DFT results

[Quantum ESPRESSO (PBE)] 20 µm, 4×10¹⁵ cm⁻³ doped 2H-SiC drift layer: V_BR = 1650 V, peak electric field at breakdown = 1.53 MV/cm, field at which the electron ionization coefficient α equals 10⁴ cm⁻¹ = 1.75 MV/cm
[r2SCAN meta-GGA] Cs₂BeGeO₄ (F4̄3m): ρ = 5.49 g/cm^3, decomposition energy (negative if stable) = 69 meV per atom, cohesive energy (E_coh) = 4.65 eV/atom
[the learned potential PET-MAD (on structures that it relaxed and DFT didn't)] Rb₂CaH₄ (I4/mmm), ion: H, by: vacancy: vacancy-mediated H migration barrier (MLIP) = 0.44 eV, 3D percolation barrier for hydrogen vacancy hopping, computed with a machine-learning force field (MLFF) = 0.85 eV
[r2SCAN meta-GGA] La₂Pt (Pnma): heat of formation = -0.85 eV/atom
[r2SCAN+rVV10] WS₂Cl₂ (C2/m): heat of formation = -0.67 eV/atom
[r2SCAN+rVV10] BaPdAu (P6₃/mmc): volume per atom = 26.6 A^3/atom
[r2SCAN meta-GGA] Cs₂Rb₆Sb₂O₉ (C2/m), interstitial O (Oᵢ): binding energy E_b of one inserted O atom = 0.99 eV, relaxation volume of one O interstitial = 17.0 Å³, change in the cell's net magnetic moment due to a single oxygen interstitial = 0.00 Bohr magnetons
[DFT (PBE)] Pd₂B(101) surface (Pnnm): γ_surf = 1.50 J/m^2